Simulation summary

DFT (r2SCAN) gives Rh2AgGa2 (P4/mbm, tetragonal) a heat of formation of -0.49 eV/atom.
DFT (r2SCAN) predicts that Au4Sn3Sb (Pmm2, orthorhombic) has a heat of formation of -0.05 eV/atom.
DFT (LDA) gives W6PtAl (Pm-3, cubic) (remark: doubtful: it includes the strain energy of another functional's geometry) a heat of formation of -0.06 eV/atom.
DFT (PBEsol) predicts that Fe5NiAl6 (Cmmm) has a heat of formation of -0.42 eV/atom.
DFT (r2SCAN) predicts that ScCoBN (P4/nmm, tetragonal) has a heat of formation of -1.18 eV/atom.
MACE-MPA-0 (machine-learned potential) predicts that MgOsO4 (P2/c, monoclinic) has a heat of formation of -1.72 eV/atom.
hybrid DFT (HSE06) predicts that Be2SnSiSb2As2 (P1, triclinic) has a heat of formation of -0.12 eV/atom.
DFT (r2SCAN) predicts that Mo2Ru3Ni (P-6m2, hexagonal) (remark: doubtful) has a heat of formation of 0.13 eV/atom.